Calculated properties

| crystal | case | functional | remark | result |
|---|---|---|---|---|
| low-density amorphous InGaZnO4 (5.24 g/cm³) | In atom (bonded to 5 O; 2.68 Å from the defect) at interstitial H (charge -1; as H on metal; nearest metals Ga at 1.6 Å, In at 2.7 Å, Ga at 2.7 Å, Ga at 2.9 Å and Zn at 2.9 Å) | LAK on r2SCAN geometries | such values missed their lab check, which had only other elements; a learned potential made the glass; usually not the lowest form at this charge | ¹¹⁵In nuclear quadrupole coupling constant (C_Q) -379 MHz |
| amorphous In2O3 | In atom (bonded to 6 O at 2.10 to 2.27 Å), defect-free, quenched sample 1 | r2SCAN | such values missed their lab check, which had only other elements; a learned potential made the glass | ¹¹⁵In nuclear quadrupole coupling constant (C_Q) -78 MHz; electric field gradient asymmetry parameter 0.30 |